Calculated properties

## InAlPt4Hf4Sb2 in I-4
N12 results
hole effective mass (harmonic mean over directions): 0.516 m_0
formation energy referenced to the I-42d phases of Hf2Pt2InSb and Hf2Pt2AlSb: -0.133 meV/atom

## InAlSc2YN5 in C2/m
r²SCAN results
hole effective mass (harmonic mean over directions): 0.734 m_0
formation energy referenced to the C2/m phases of YSc2In2N5 and YSc2Al2N5: 14.44 meV/atom